[r2SCAN+rVV10] BrInO3Te in P2_1/c: average volume of indium atoms by Bader partitioning = 12.3 Å³, average volume of tellurium atoms by Bader partitioning = 17.5 Å³, average volume of bromine atoms by Bader partitioning = 33.2 Å³, average volume of oxygen atoms by Bader partitioning = 13.5 Å³